GaAlO3 (Cc), N substituting for O (next to 1 Al and 2 Ga), 1 in 24 by PBE+D3(BJ) => net spin magnetization integrated over the cell 1 μ_B, highest spin moment of any atom 0.547 μ_B